{"formula": "one Au adatom at the A step of Os(0001), the step with a square microfacet", "xc": "transition-state theory on RPBE with r2SCAN+rVV10's prefactor", "remark": "the same calculation in r2SCAN+rVV10 missed its lab check on barriers", "step-edge diffusion hop rate per path along the lower side of the step at 25 °C [s⁻¹]": 250000, "step-edge diffusion hop rate per path along the lower side of the step at 100 °C [s⁻¹]": 6.6e+06, "step-edge diffusion hop rate per path along the lower side of the step at 250 °C [s⁻¹]": 2.8e+08, "step-edge diffusion hop rate per path along the lower side of the step at 400 °C [s⁻¹]": 2.2e+09}
{"formula": "one Cr adatom at the A step of Co(0001), the step with a square microfacet", "xc": "transition-state theory on RPBE", "remark": "the same calculation in r2SCAN+rVV10 missed its lab check on barriers; functionals disagree on its spin", "step-edge diffusion hop rate per path along the lower side of the step at 25 °C [s⁻¹]": 8.5e+07, "step-edge diffusion hop rate per path along the lower side of the step at 100 °C [s⁻¹]": 7.1e+08, "step-edge diffusion hop rate per path along the lower side of the step at 250 °C [s⁻¹]": 8e+09, "step-edge diffusion hop rate per path along the lower side of the step at 400 °C [s⁻¹]": 3.1e+10}
{"formula": "lone Ir adatom at a step of Ag(100) whose edge runs along a close-packed row", "xc": "transition-state theory on PBEsol with r2SCAN+rVV10's prefactor", "remark": "the same calculation in r2SCAN+rVV10 missed its lab check on barriers; the adatom is metastable, as it's lower once it enters or rearranges the surface", "step-edge diffusion hop rate per path along the lower side of the step at 25 °C [s⁻¹]": 1.7, "step-edge diffusion hop rate per path along the lower side of the step at 100 °C [s⁻¹]": 490, "step-edge diffusion hop rate per path along the lower side of the step at 250 °C [s⁻¹]": 320000, "step-edge diffusion hop rate per path along the lower side of the step at 400 °C [s⁻¹]": 1.1e+07}
{"formula": "a single Au adatom at an A step (with a square microfacet) of Pt(111)", "xc": "transition-state theory on RPBE with PBEsol's prefactor", "remark": "the same calculation in r2SCAN+rVV10 missed its lab check on barriers", "step-edge diffusion hop rate per path along the lower side of the step at 25 °C [s⁻¹]": 130000, "step-edge diffusion hop rate per path along the lower side of the step at 100 °C [s⁻¹]": 3.8e+06, "step-edge diffusion hop rate per path along the lower side of the step at 250 °C [s⁻¹]": 1.8e+08, "step-edge diffusion hop rate per path along the lower side of the step at 400 °C [s⁻¹]": 1.6e+09}
{"formula": "lone Nb adatom at a step of Mo(110) whose edge runs along a close-packed row", "xc": "transition-state theory on r2SCAN+rVV10", "remark": "this method missed its lab check on barriers; the slab's magnetism may be an artefact", "step-edge diffusion hop rate per path along the lower side of the step at 25 °C [s⁻¹]": 590, "step-edge diffusion hop rate per path along the lower side of the step at 100 °C [s⁻¹]": 52000, "step-edge diffusion hop rate per path along the lower side of the step at 250 °C [s⁻¹]": 8.6e+06, "step-edge diffusion hop rate per path along the lower side of the step at 400 °C [s⁻¹]": 1.5e+08}
{"formula": "one Pd adatom at the A step of Ti(0001), the step with a square microfacet", "xc": "transition-state theory on PBEsol", "remark": "the same calculation in r2SCAN+rVV10 missed its lab check on barriers", "step-edge diffusion hop rate per path along the lower side of the step at 25 °C [s⁻¹]": 1.6e+08, "step-edge diffusion hop rate per path along the lower side of the step at 100 °C [s⁻¹]": 1.1e+09, "step-edge diffusion hop rate per path along the lower side of the step at 250 °C [s⁻¹]": 9.5e+09, "step-edge diffusion hop rate per path along the lower side of the step at 400 °C [s⁻¹]": 3.2e+10}
{"formula": "isolated Mn(ads) at step B (triangular microfacet) of Ru(0001)", "xc": "transition-state theory on RPBE with PBEsol's prefactor", "remark": "the same calculation in r2SCAN+rVV10 missed its lab check on barriers", "step-edge diffusion hop rate per path along the lower side of the step at 25 °C [s⁻¹]": 5.4e+07, "step-edge diffusion hop rate per path along the lower side of the step at 100 °C [s⁻¹]": 4.4e+08, "step-edge diffusion hop rate per path along the lower side of the step at 250 °C [s⁻¹]": 4.9e+09, "step-edge diffusion hop rate per path along the lower side of the step at 400 °C [s⁻¹]": 1.8e+10}
{"formula": "a single Fe adatom at a close-packed step of Au(100)", "xc": "transition-state theory on RPBE with r2SCAN+rVV10's prefactor", "remark": "the same calculation in r2SCAN+rVV10 missed its lab check on barriers", "step-edge diffusion hop rate per path along the lower side of the step at 25 °C [s⁻¹]": 32000, "step-edge diffusion hop rate per path along the lower side of the step at 100 °C [s⁻¹]": 1.4e+06, "step-edge diffusion hop rate per path along the lower side of the step at 250 °C [s⁻¹]": 9.8e+07, "step-edge diffusion hop rate per path along the lower side of the step at 400 °C [s⁻¹]": 1.1e+09}
{"formula": "a single Ag adatom at an A step (with a square microfacet) of Ir(111)", "xc": "transition-state theory on RPBE with r2SCAN+rVV10's prefactor", "remark": "the same calculation in r2SCAN+rVV10 missed its lab check on barriers", "step-edge diffusion hop rate per path along the lower side of the step at 25 °C [s⁻¹]": 2.6e+07, "step-edge diffusion hop rate per path along the lower side of the step at 100 °C [s⁻¹]": 2.8e+08, "step-edge diffusion hop rate per path along the lower side of the step at 250 °C [s⁻¹]": 4.1e+09, "step-edge diffusion hop rate per path along the lower side of the step at 400 °C [s⁻¹]": 1.8e+10}
{"formula": "lone Fe adatom at a step of Cu(100) whose edge runs along a close-packed row", "xc": "transition-state theory on RPBE with r2SCAN+rVV10's prefactor", "remark": "the same calculation in r2SCAN+rVV10 missed its lab check on barriers", "step-edge diffusion hop rate per path along the lower side of the step at 25 °C [s⁻¹]": 2.2e+07, "step-edge diffusion hop rate per path along the lower side of the step at 100 °C [s⁻¹]": 2.3e+08, "step-edge diffusion hop rate per path along the lower side of the step at 250 °C [s⁻¹]": 3.4e+09, "step-edge diffusion hop rate per path along the lower side of the step at 400 °C [s⁻¹]": 1.5e+10}
{"formula": "one Mg adatom at the A step of Ni(111), the step with a square microfacet", "xc": "transition-state theory on r2SCAN+rVV10 with RPBE's prefactor", "remark": "this method missed its lab check on barriers", "step-edge diffusion hop rate per path along the lower side of the step at 25 °C [s⁻¹]": 7.8e+09, "step-edge diffusion hop rate per path along the lower side of the step at 100 °C [s⁻¹]": 2.7e+10, "step-edge diffusion hop rate per path along the lower side of the step at 250 °C [s⁻¹]": 1.1e+11}
{"formula": "one adsorbed Al atom at an A-type step (square microfacet) of Al(111) with an alternating Al–In step edge", "xc": "transition-state theory on RPBE with r2SCAN+rVV10's prefactor", "remark": "the same calculation in r2SCAN+rVV10 missed its lab check on barriers; the adatom is metastable, as it's lower once it enters or rearranges the surface; the added element's arrangement is assumed", "step-edge diffusion hop rate per path along the lower side of the step at 25 °C [s⁻¹]": 8.9e+07, "step-edge diffusion hop rate per path along the lower side of the step at 100 °C [s⁻¹]": 8e+08, "step-edge diffusion hop rate per path along the lower side of the step at 250 °C [s⁻¹]": 9.7e+09, "step-edge diffusion hop rate per path along the lower side of the step at 400 °C [s⁻¹]": 3.9e+10}
{"formula": "isolated Ni(ads) at step B (triangular microfacet) of Hf(0001)", "xc": "transition-state theory on RPBE with PBEsol's prefactor", "remark": "the same calculation in r2SCAN+rVV10 missed its lab check on barriers; the program warned about an electronic state", "step-edge diffusion hop rate per path along the lower side of the step at 25 °C [s⁻¹]": 1.4e+10, "step-edge diffusion hop rate per path along the lower side of the step at 100 °C [s⁻¹]": 3.7e+10}
{"formula": "lone Fe adatom at a step of Rh(100) whose edge runs along a close-packed row", "xc": "transition-state theory on RPBE with PBEsol's prefactor", "remark": "the same calculation in r2SCAN+rVV10 missed its lab check on barriers", "step-edge diffusion hop rate per path along the lower side of the step at 25 °C [s⁻¹]": 200, "step-edge diffusion hop rate per path along the lower side of the step at 100 °C [s⁻¹]": 26000, "step-edge diffusion hop rate per path along the lower side of the step at 250 °C [s⁻¹]": 6.6e+06, "step-edge diffusion hop rate per path along the lower side of the step at 400 °C [s⁻¹]": 1.4e+08}
{"formula": "a single Hf adatom at a close-packed step of Ta(110)", "xc": "transition-state theory on PBEsol", "remark": "the same calculation in r2SCAN+rVV10 missed its lab check on barriers", "step-edge diffusion hop rate per path along the lower side of the step at 25 °C [s⁻¹]": 950000, "step-edge diffusion hop rate per path along the lower side of the step at 100 °C [s⁻¹]": 1.7e+07, "step-edge diffusion hop rate per path along the lower side of the step at 250 °C [s⁻¹]": 4.6e+08, "step-edge diffusion hop rate per path along the lower side of the step at 400 °C [s⁻¹]": 2.9e+09}
{"formula": "isolated Hf(ads) at step B (triangular microfacet) of Pd(111)", "xc": "transition-state theory on r2SCAN+rVV10 with PBEsol's prefactor", "remark": "this method missed its lab check on barriers; the adatom is metastable, as it's lower once it enters or rearranges the surface; the slab's magnetism may be an artefact", "step-edge diffusion hop rate per path along the lower side of the step at 25 °C [s⁻¹]": 5500, "step-edge diffusion hop rate per path along the lower side of the step at 100 °C [s⁻¹]": 280000, "step-edge diffusion hop rate per path along the lower side of the step at 250 °C [s⁻¹]": 2.4e+07, "step-edge diffusion hop rate per path along the lower side of the step at 400 °C [s⁻¹]": 2.9e+08}